rhombohedral Al2WN4 (R-3, rhombohedral) was studied in r²SCAN, quasi-harmonic to first order, where its mean linear thermal expansion at 300 K by r2SCAN equals 0.9 10⁻⁶/K, its mean linear thermal expansion from 300 to 1000 K by r2SCAN equals 2.3 10⁻⁶/K, its mean Grüneisen parameter at 300 K by r2SCAN equals 0.24 and its thermal pressure coefficient at 300 K by r2SCAN equals 0.49 MPa/K.
Within r²SCAN, quasi-harmonic to first order, rhombohedral Sc2NiOs3 (R-3m, rhombohedral) is found to have a mean linear thermal expansion at 300 K by r2SCAN of 7.1 10⁻⁶/K, a mean linear thermal expansion from 300 to 1000 K by r2SCAN of 7.5 10⁻⁶/K, a mean Grüneisen parameter at 300 K by r2SCAN of 1.86 and a thermal pressure coefficient at 300 K by r2SCAN of 4.67 MPa/K.